Simulation summary

second intermediate in the aqueous cleavage of the Si-Si bond of Si(OH)3-Si(SiH3)3 (a cluster model of silicon) by water, 3 further explicit waters, in pure water, associative path; at this point: with the bond broken and a new group on the center / ωB97M-V/SMD//B3LYP-D4 / IAO charge on the central Si atom: 1.96 e / IAO atomic charge on the departing Si atom: -0.56 e